Formula, Symmetry, System, Functional, Remark, Result
lanthanum(III) oxide, P-3m1, "A-type structure, in tension along [10-10], other stresses relaxed", r²SCAN, -, stiffness of the softest long-wavelength acoustic wave (at 22.5% tensile strain) 8.6 GPa
low-density amorphous structure of InGaZnO4 at 5.53 grams per cubic centimetre, -, "In atom (with a share of the trapped electrons; neighbours O at 2.12, 2.18, 2.25 and 2.41 Å; nearest metal In at 2.84 Å; 1.97 Å from the defect) at an O vacancy holding one H (charge -1; as H on metal; the missing O was bonded to 4 In; nearest metals In at 1.9 Å, In at 2.0 Å, In at 2.5 Å, In at 2.7 Å and Ga at 3.6 Å)", HSE06 ΔSCF on r2SCAN geometries, "not checked against measurements; a learned potential made the glass; metals trap two of the electrons, and in HSE06 such forms are almost never as stable as charge +1; includes a lasting rearrangement of the glass; without the cell's charged background, about 0.2 eV higher per unit of positive charge", core-level In 3d binding-energy shift (relative to its element's mean in the defect-free film) -0.34 eV
monoclinic (P21/c) Hf0.5Zr0.5O2 with Si on 6.25% of the cation sites and uncompensated vacancies on 3.12% of the O sites, -, "stress-free, one quasi-random Hf15Zr15Si2O62 cell", r2SCAN+rVV10, not checked against measurements, mean static permittivity (at fixed strain) 19.1; mean optical permittivity 4.98; lowest principal static permittivity (at fixed strain) 16.2; middle principal static permittivity (at fixed strain) 19.6; highest principal static permittivity (at fixed strain) 21.5
"gas-phase dissociative ionization e⁻ + 1,3,5-C6H3F3 → C6H2F3 (SMILES Fc1[c]c(F)cc(F)c1) + H⁺ + 2 e⁻", -, "parent molecule: 1,3,5-trifluorobenzene", CCSD(T)//ωB97X-D3(BJ), -, thermochemical threshold energy at 0 K 18.67 eV
tetragonal P4mm PbTiO3(001) slab between two Co-terminated CoAl(001) contacts held at the same potential, -, "PbO-terminated film of 17 cation planes, CoAl electrodes (CsCl structure) coherently strained to the film, sharp interfaces, monodomain", LDA on r2SCAN+rVV10 geometries, "the same calculation in r2SCAN+rVV10 missed its lab check; sensitive to spin; carriers spilled into the film in r2SCAN+rVV10, so barriers and fields reflect a pinned band edge, not the interface; includes any change in the interface's bonding", change in the electron barrier on polarization switching (pointing away from the electrode minus toward it) 0.72 eV
gaseous RuF4, -, name: ruthenium tetrafluoride, binary-encounter-Bethe (BEB) theory on Hartree-Fock orbitals with an ωB97M-V threshold, not checked against measurements; Hartree-Fock's electronic state may differ from DFT's, peak total electron-impact ionization cross section 7.64 Å²; electron energy at the peak of the ionization cross section 122 eV
"hcp Ru(0001) with 4.0 nm⁻² of O, randomly deposited and then annealed", -, "configurational average (2 samples), supercell area A = 101 Å²", r²SCAN, not checked against measurements; the samples are probably one ordered structure, fraction of reflected electrons that keep their in-plane wavevector 0.31; fraction of electrons reflected into another band 0.52
"wz-Zn0.67Mg0.33O with Ce and compensating vacancies on 4.17% and 4.17% of the cation lattice sites, respectively", -, "fully relaxed, single Zn28Mg16Ce2O48 SQS, single domain", r2SCAN+rVV10, not checked against measurements, "piezoelectric constant e33 1.38 C/m²; piezoelectric constant e31 -0.43 C/m²; piezoelectric constant e15 -0.39 C/m²; piezoelectric constant e31,f of a clamped film -1.41 C/m²"